BiTaO4 (bismuth tantalate) in I41/amd
functional: r²SCAN
ΔE_f: -2.27 eV/atom

CsCuGeF6 in P312
functional: r²SCAN
ΔE_f: -2.46 eV/atom

Zr5Ni2Pt in P-4m2
functional: SevenNet-0 (machine-learned potential)
ΔE_f: -0.30 eV/atom

Ni9AuPb2 in P4/mmm
functional: SevenNet-l3i5 (machine-learned potential)
ΔE_f: 0.12 eV/atom